clean (-111) face of ZrO2 in the monoclinic phase, C atom (bonded to 2 F and 2 C; one of 4 alike) of intact adsorbed octafluorocyclobutane, adsorbed at a surface density of 0.75 × 10¹⁴ per cm²
functional: r²SCAN ΔSCF on r²SCAN+rVV10 geometries
remark: its lab check passed, but had no case like this
C 1s core-level binding energy (CLBE, from the surface's pre-adsorption vacuum level, aligned to one measured peak): 296.70 eV

fluorinated anatase TiO2 (101) with 5.2 terminal F per nm² plus 5.2 bridging F per nm², C atom (bonded to 3 H and C; C-C 1.49 Å) of intact adsorbed acetylacetone (enol), adsorbed at a surface density of 0.86 × 10¹⁴ per cm²
functional: r²SCAN ΔSCF on r²SCAN+rVV10 geometries
remark: its lab check passed, but had no case like this; a bond of the surface opens
C 1s core-level binding energy (CLBE, from the surface's pre-adsorption vacuum level, aligned to one measured peak): 291.56 eV

amorphous Ta2O5 with 4.7 OH per nm², C atom (in C5H16NSi, which has no bond to the surface; bonded to 3 H and N; C-N 1.48 Å) of reacted SiMe3(NMe2) (turned into C5H16NSi (with H from the slab, with no bond to the surface)), coverage 0.79 per nm²
functional: r²SCAN ΔSCF on r²SCAN+rVV10 geometries
remark: its lab check passed, but had no case like this; one small patch, and a learned potential made the glass; the surface is metastable, as it has a lower form; other products may be lower
C 1s core-level binding energy (CLBE, from the surface's pre-adsorption vacuum level, aligned to one measured peak): 291.96 eV

Si(100)-(2×1), with one NH2 and one H on each dimer, and every NH2 on the same side of the row, C atom (in CH2O2; bonded to H and 2 O, and to Si of the surface) of reacted HCOOH (inserted into a surface Si-Si bond), coverage 0.85 per nm²
functional: PBEsol ΔSCF on r²SCAN+rVV10 geometries
remark: other products may be lower
C 1s core-level binding energy (CLBE, from the surface's pre-adsorption vacuum level, aligned to one measured peak): 291.28 eV

clean (0001) surface of ruthenium, C atom (bonded to 2 H, O and C; one of 4 alike) of intact adsorbed Hf(OEt)4, adsorbed at a surface density of 0.63 × 10¹⁴ per cm²
functional: r²SCAN ΔSCF on r²SCAN+rVV10 geometries
remark: its lab check passed, but had no case like this
C 1s core-level binding energy (CLBE, Fermi-level reference, aligned to one measured peak): 285.83 eV

bare Cu2O(111) surface, C atom (bonded to 3 H and C; one of 2 alike) of intact adsorbed acetylacetone (enol), adsorbed at a surface density of 0.81 × 10¹⁴ per cm²
functional: HSE06 ΔSCF on r²SCAN+rVV10 geometries
remark: its lab check passed, but had no case like this; another termination may be more stable; the surface is metastable, as it has a lower form; includes a rearrangement of the slab
C 1s core-level binding energy (CLBE, from the surface's pre-adsorption vacuum level, aligned to one measured peak): 290.66 eV

bare TiN(100) surface, C atom (in C6H14N; bonded to 3 H and C; one of 4 alike) of the adsorbed product of the step SiH3(NiPr2) → SiH3* + NiPr2*, adsorbed at a surface density of 0.86 × 10¹⁴ per cm²
functional: RPBE ΔSCF on r²SCAN+rVV10 geometries
remark: its lab check passed, but had no case like this; the product may have lower forms; the hole is probably overscreened in this small cell
C 1s core-level binding energy (CLBE, Fermi-level reference, aligned to one measured peak): 285.30 eV

AlN(0001) with a 3:4 ratio of adsorbed F to top-layer Al, C atom (bonded to 3 H, and to Al of the surface) of intact adsorbed InMe3, adsorbed at a surface density of 1.00 × 10¹⁴ per cm²
functional: r²SCAN ΔSCF on r²SCAN+rVV10 geometries
remark: its lab check passed, but had no case like this; the slab has an unscreened polarization field; partly dissociated, with a bond stretched by over 18%; the slab's own field lowers the top's lines by roughly 0.55 eV against the substrate's; at best metastable, as a reacted form is lower; a bond of the surface opens
C 1s core-level binding energy (CLBE, from the surface's pre-adsorption vacuum level, aligned to one measured peak): 289.39 eV

clean, distorted cubic TaN(100) surface, C atom (bonded to H and 2 C, and to Ta of the surface) of intact adsorbed Pt(MeCp)Me3, adsorbed at a surface density of 0.65 × 10¹⁴ per cm²
functional: r²SCAN ΔSCF on r²SCAN+rVV10 geometries
remark: its lab check passed, but had no case like this; the thin slab distorts; the surface is metastable, as it has a lower form; partly dissociated, with a bond stretched by over 18%; the slab is probably too thin, so it may be 0.4 eV off
C 1s core-level binding energy (CLBE, Fermi-level reference, aligned to one measured peak): 284.15 eV

clean β-Si3N4(0001) slab, C atom (bonded to 3 H and N; C-N 1.49 Å) of intact adsorbed Hf(NEtMe)4, adsorbed at a surface density of 0.67 × 10¹⁴ per cm²
functional: PBEsol ΔSCF on r²SCAN+rVV10 geometries
remark: its lab check passed, but had no case like this; the surface is metastable, as it has a lower form; partly dissociated, with a bond stretched by over 18%
C 1s core-level binding energy (CLBE, from the surface's pre-adsorption vacuum level, aligned to one measured peak): 290.40 eV

fluorinated w-ZnO(10-10), 11.9 F nm⁻², C atom (bonded to 3 F and C; one of 2 alike) of intact adsorbed hexafluoroacetylacetone (enol), adsorbed at a surface density of 0.75 × 10¹⁴ per cm²
functional: HSE06 ΔSCF on r²SCAN+rVV10 geometries
remark: its lab check passed, but had no case like this; the surface is metastable, as it has a lower form; at best metastable, as a reacted form is lower; a bond of the surface opens
C 1s core-level binding energy (CLBE, from the surface's pre-adsorption vacuum level, aligned to one measured peak): 299.40 eV

amorphous HfO2 with 6.7 OH per nm², C atom (bonded to 3 H and C) of intact adsorbed HNEtMe, coverage 0.84 per nm²
functional: r²SCAN ΔSCF on r²SCAN+rVV10 geometries
remark: its lab check passed, but had no case like this; one small patch, and a learned potential made the glass
C 1s core-level binding energy (CLBE, from the surface's pre-adsorption vacuum level, aligned to one measured peak): 289.72 eV

clean (110) surface of molybdenum, C atom (bonded to 2 H and 2 C; C-C 1.53 to 1.54 Å) of intact adsorbed BuPO3H2, adsorbed at a surface density of 0.65 × 10¹⁴ per cm²
functional: RPBE ΔSCF on r²SCAN+rVV10 geometries
remark: its lab check passed, but had no case like this
C 1s core-level binding energy (CLBE, Fermi-level reference, aligned to one measured peak): 285.89 eV

clean (110) surface of tungsten, C atom (in C6H14N; bonded to H, N and 2 C; one of 2 alike) of the adsorbed product of the step SiH3(NiPr2) → SiH3* + NiPr2*, adsorbed at a surface density of 0.88 × 10¹⁴ per cm²
functional: PBEsol ΔSCF on r²SCAN+rVV10 geometries
remark: its lab check passed, but had no case like this; the product may have lower forms
C 1s core-level binding energy (CLBE, Fermi-level reference, aligned to one measured peak): 285.56 eV

hydroxylated hexagonal La2O3(0001) (10.0 OH/nm²), C atom (bonded to 3 H and C) of intact adsorbed acetic acid, adsorbed at a surface density of 0.83 × 10¹⁴ per cm²
functional: PBEsol ΔSCF on r²SCAN+rVV10 geometries
remark: its lab check passed, but had no case like this; one of several forms of this termination; the surface is metastable, as it has a lower form; at best metastable, as a reacted form is lower; a bond of the surface opens; a little less sure, as it converged slowly
C 1s core-level binding energy (CLBE, from the surface's pre-adsorption vacuum level, aligned to one measured peak): 288.92 eV

(0001) face of GaN with three quarters of its outermost gallium atoms bound to OH and the remainder to H2O, C atom (in C6H8N, which has no bond to the surface; bonded to 2 C and N) of reacted aniline (turned into C6H8N (with H from the slab, with no bond to the surface)), adsorbed at a surface density of 0.95 × 10¹⁴ per cm²
functional: r²SCAN ΔSCF on r²SCAN+rVV10 geometries
remark: its lab check passed, but had no case like this; the slab has an unscreened polarization field; the surface is metastable, as it has a lower form; the slab's own field lowers the top's lines by roughly 0.2 eV against the substrate's; other products may be lower
C 1s core-level binding energy (CLBE, from the surface's pre-adsorption vacuum level, aligned to one measured peak): 291.25 eV

bare 4H-SiC(11-20), surface C atom (bonded to H and 3 Si; level with the adsorbate-free surface's top heavy atom) beside reacted HCl (split into Cl (on Si) and H (on C)), coverage 0.93 per nm²
functional: HSE06 ΔSCF on r²SCAN+rVV10 geometries
remark: other products may be lower
C 1s core-level binding energy (CLBE, from the surface's pre-adsorption vacuum level, aligned to one measured peak): 288.90 eV
ΔBE(C 1s) vs. the substrate peak: 1.00 eV

OH-terminated α-cristobalite SiO2(101) bearing 4.9 single Si–OH groups per square nanometer, C atom (in C8H17N2Ni; bonded to 3 H and C; 1.1 Å above the adsorbate-free surface's top heavy atom) of the adsorbed product of the step O-H* + Ni(iPr-amd)2 → O-Ni(iPr-amd)* + HiPr-amd (iPr-amd = N,N'-diisopropylacetamidinato), adsorbed at a surface density of 0.61 × 10¹⁴ per cm²
functional: PBEsol ΔSCF on r²SCAN+rVV10 geometries
remark: its lab check passed, but had no case like this; the product may have lower forms
C 1s core-level binding energy (CLBE, from the surface's pre-adsorption vacuum level, aligned to one measured peak): 289.87 eV

Ir(111) surface with a 1/4 ML (2×2) oxygen overlayer in fcc hollow sites, C atom (bonded to 2 H and 2 C) of intact adsorbed CpH, adsorbed at a surface density of 0.98 × 10¹⁴ per cm²
functional: RPBE ΔSCF on r²SCAN+rVV10 geometries
remark: its lab check passed, but had no case like this; a bond of the surface opens
C 1s core-level binding energy (CLBE, Fermi-level reference, aligned to one measured peak): 284.21 eV

bare Al(111), C atom (bonded to 3 H and N; C-N 1.47 Å; one of 4 alike) of intact adsorbed Sn(NMe2)4, coverage 0.91 per nm²
functional: PBEsol ΔSCF on r²SCAN+rVV10 geometries
remark: its lab check passed, but had no case like this; partly dissociated, with a bond stretched by over 18%; at best metastable, as a reacted form is lower
C 1s core-level binding energy (CLBE, Fermi-level reference, aligned to one measured peak): 285.35 eV

clean (110) surface of tantalum, C atom (in C3H9Si; bonded to 3 H and Si, and to Ta of the surface; one of 2 alike) of reacted SiMe3Cl (split into C3H9Si (on Ta) and Cl (on Ta)), adsorbed at a surface density of 0.81 × 10¹⁴ per cm²
functional: RPBE ΔSCF on r²SCAN+rVV10 geometries
remark: its lab check passed, but had no case like this; other products may be lower
C 1s core-level binding energy (CLBE, Fermi-level reference, aligned to one measured peak): 283.96 eV

clean (0001) surface of cobalt, C atom (bonded to N and 2 C, and to Co of the surface) of intact adsorbed benzotriazole, adsorbed at a surface density of 1.19 × 10¹⁴ per cm²
functional: r²SCAN ΔSCF on r²SCAN+rVV10 geometries
remark: its lab check passed, but had no case like this
C 1s core-level binding energy (CLBE, Fermi-level reference, aligned to one measured peak): 285.42 eV

bare NiAl(110) surface, C atom (in a molecule with no bond to the surface; bonded to 3 H and N; C-N 1.44 Å; one of 8 alike) of intact adsorbed Ta(NMe2)5, adsorbed at a surface density of 1.08 × 10¹⁴ per cm²
functional: RPBE ΔSCF on r²SCAN+rVV10 geometries
remark: its lab check passed, but had no case like this
C 1s core-level binding energy (CLBE, Fermi-level reference, aligned to one measured peak): 284.80 eV

bare Rh(111), C atom (bonded to N and 3 C) of intact adsorbed tBuNH2, coverage 1.01 per nm²
functional: RPBE ΔSCF on r²SCAN+rVV10 geometries
remark: its lab check passed, but had no case like this; the hole is probably overscreened in this small cell
C 1s core-level binding energy (CLBE, Fermi-level reference, aligned to one measured peak): 286.29 eV

clean (111) surface of copper, C atom (bonded to 3 H and Si; one of 3 alike) of intact adsorbed trimethyl(pyrrolidino)silane, adsorbed at a surface density of 0.67 × 10¹⁴ per cm²
functional: r²SCAN ΔSCF on r²SCAN+rVV10 geometries
remark: its lab check passed, but had no case like this
C 1s core-level binding energy (CLBE, Fermi-level reference, aligned to one measured peak): 283.95 eV

a-InGaZnO4 functionalized with OH at 6.9 groups/nm², C atom (in a molecule with no bond to the surface; bonded to H, N and 2 C; one of 2 alike) of intact adsorbed SiH3(NiPr2), adsorbed at a surface density of 0.86 × 10¹⁴ per cm²
functional: HSE06 ΔSCF on r²SCAN+rVV10 geometries
remark: its lab check passed, but had no case like this; one small patch, and a learned potential made the glass; the surface is metastable, as it has a lower form
C 1s core-level binding energy (CLBE, from the surface's pre-adsorption vacuum level, aligned to one measured peak): 290.73 eV

bare NiSi(010), in the setting Pnma, whose b is the shortest axis, C atom (bonded to 3 H and B, and to Si of the surface) of intact adsorbed BMe3, coverage 0.89 per nm²
functional: RPBE ΔSCF on r²SCAN+rVV10 geometries
remark: its lab check passed, but had no case like this; the thin slab distorts; the surface is metastable, as it has a lower form
C 1s core-level binding energy (CLBE, Fermi-level reference, aligned to one measured peak): 284.40 eV

bare β-Ga2O3(010), C atom (bonded to 3 H and C) of intact adsorbed EtSH, coverage 0.73 per nm²
functional: PBEsol ΔSCF on r²SCAN+rVV10 geometries
remark: its lab check passed, but had no case like this; the surface is metastable, as it has a lower form; at best metastable, as a reacted form is lower
C 1s core-level binding energy (CLBE, from the surface's pre-adsorption vacuum level, aligned to one measured peak): 290.87 eV

hydroxylated α-Al2O3(1-102) surface with 4.1 terminal and 4.1 bridging OH groups per nm², C atom (bonded to O and 2 C; one of 2 alike) of intact adsorbed acetylacetone (enol), adsorbed at a surface density of 0.82 × 10¹⁴ per cm²
functional: HSE06 ΔSCF on r²SCAN+rVV10 geometries
remark: at best metastable, as a reacted form is lower; less sure, as electrons probably drifted into a level that the hole pulls down
C 1s core-level binding energy (CLBE, from the surface's pre-adsorption vacuum level, aligned to one measured peak): 292.81 eV

2×1-reconstructed Ge(100) slab with both atoms of every dimer singly H-terminated, C atom (in C4H12NSi; bonded to 3 H and C; one of 2 alike) of the adsorbed product of the step Ge-H* + SiH2(NEt2)2 → Ge-SiH2(NEt2)* + HNEt2, adsorbed at a surface density of 0.78 × 10¹⁴ per cm²
functional: HSE06 ΔSCF on r²SCAN+rVV10 geometries
remark: its lab check passed, but had no case like this; the product may have lower forms
C 1s core-level binding energy (CLBE, from the surface's pre-adsorption vacuum level, aligned to one measured peak): 289.48 eV

unpassivated diamond (100) 2×1 with symmetric dimers, surface C atom (bonded to 3 C, and to C of the adsorbate; 0.1 Å above the adsorbate-free surface's top heavy atom; one of 2 alike) beside reacted acetylacetone (enol) (split into C5H7O2 (on C) and H (on C)), adsorbed at a surface density of 0.99 × 10¹⁴ per cm²
functional: r²SCAN ΔSCF on r²SCAN+rVV10 geometries
remark: other products may be lower
C 1s core-level binding energy (CLBE, from the surface's pre-adsorption vacuum level, aligned to one measured peak): 290.54 eV
ΔBE(C 1s) vs. the substrate peak: -0.41 eV
initial-state term of ΔE_B(C 1s) relative to the substrate line: -0.49 eV
final-state contribution to the C 1s core-level shift relative to the substrate peak: 0.08 eV

(111)-oriented bixbyite In2O3 with a bare surface, C atom (bonded to 3 H and N; C-N 1.44 Å) of intact adsorbed HfCp(NMe2)3, adsorbed at a surface density of 0.56 × 10¹⁴ per cm²
functional: r²SCAN ΔSCF on r²SCAN+rVV10 geometries
remark: its lab check passed, but had no case like this; at best metastable, as a reacted form is lower
C 1s core-level binding energy (CLBE, from the surface's pre-adsorption vacuum level, aligned to one measured peak): 290.45 eV